Calculated properties

1. L12 PtNi₃: r2SCAN (remark: doubtful) mean Fermi velocity ⟨vF⟩ 2.545 10⁵ m/s